Calculated properties

formula, space group, theory, heat of formation [eV per atom]
ZnSiN₂, No. 160, optB88-vdW, -0.6